{"formula": "second transition state in the aqueous cleavage of the Ge-Cl bond of Ge(OH)3-Cl by HCl", "case": "3 further explicit waters, etchant at 1 mol/L, its parts already together, associative path; at this point: Ge-Cl breaks", "xc": "B3LYP-D4/C-PCM", "germanium–chlorine separation along the bond to the leaving group [Å]": 2.779, "modulus of the imaginary frequency ωi [cm-1]": 59}
{"formula": "GeCl4 + SiF4 → GeCl3F + SiClF3 ligand-exchange transition state in the gas phase", "case": "via the spin-singlet route", "xc": "ωB97X-D3(BJ)", "breaking Ge–Cl bond length [Å]": 2.43, "Mayer bond order for the Ge-Cl bond being cleaved": 0.51, "breaking Si–F bond length [Å]": 1.87, "Mayer bond order for the Si-F bond being cleaved": 0.59, "Ge···F separation in the nascent bond [Å]": 1.93, "Mayer's bond order for the nascent germanium-fluorine bond": 0.49}
{"formula": "post-reactive complex for ZrCl4 + GeH4 → ZrHCl3 + GeH3Cl (ligand exchange, gas phase)", "case": "in the singlet electronic state", "xc": "ωB97X-D3(BJ)", "germanium–chlorine distance for the bond that the reaction forms [Å]": 2.21, "Mayer bond order of the Ge–Cl bond formed in the reaction": 0.82}